DFT-r2SCAN predicts that C2KO6Y (C2/c) has a shear modulus of 26.7 GPa, a tensile modulus of 69.9 GPa, a Poisson's ratio of 0.31, a mass density of 3.17 g/cm3, a bulk modulus of 57.0 GPa and an elastic anisotropy index Aᵁ of 4.1.
DFT-r2SCAN predicts that C2TcU (Pnma) has a shear modulus of 135 GPa, a tensile modulus of 346 GPa, a Poisson's ratio of 0.28, a mass density of 12.1 g/cm3, a bulk modulus of 255 GPa and an elastic anisotropy index Aᵁ of 0.08.
DFT-r2SCAN predicts that C2CuRb (P4_2/mmc) has a shear modulus of 14.1 GPa, a tensile modulus of 36.8 GPa, a Poisson's ratio of 0.30, a mass density of 2.88 g/cm3, a bulk modulus of 17.2 GPa and an elastic anisotropy index Aᵁ of 29.
DFT-r2SCAN gives Ba8O24Ta7 (P3m1) a shear modulus of 61.9 GPa, a tensile modulus of 160 GPa, a Poisson's ratio of 0.29, a mass density of 8.10 g/cm3, a bulk modulus of 130 GPa and an elastic anisotropy index Aᵁ of 0.25.
r²SCAN+rVV10 predicts that Ba2RhPtN (P4/mmm) has a shear modulus of 32.9 GPa, a tensile modulus of 86.0 GPa, a Poisson's ratio of 0.31, a mass density of 8.17 g/cm3, a bulk modulus of 69.5 GPa and an elastic anisotropy index Aᵁ of 3.4.
r²SCAN+rVV10 gives MnTe4V (P2/m) a shear modulus of 15.2 GPa, a tensile modulus of 39.4 GPa, a Poisson's ratio of 0.30, a mass density of 6.38 g/cm3, a bulk modulus of 32.0 GPa and an elastic anisotropy index Aᵁ of 1.3.
DFT-r2SCAN gives La2Rh4Sb3Sc (P-4m2) a shear modulus of 27.3 GPa, a tensile modulus of 76.0 GPa, a Poisson's ratio of 0.39, a mass density of 8.46 g/cm3, a bulk modulus of 116 GPa and an elastic anisotropy index Aᵁ of 0.80.
DFT-r2SCAN gives CaCr2Al20 (Fd-3m) a shear modulus of 54.4 GPa, a tensile modulus of 135 GPa, a Poisson's ratio of 0.24, a mass density of 3.05 g/cm3, a bulk modulus of 87.6 GPa and an elastic anisotropy index Aᵁ of 0.05.